First-principles data

Sc6Co2Ru3 (space group Immm); DFT (PBEsol); lowest zone-center optical phonon frequency (negative if imaginary) 91.83 cm-1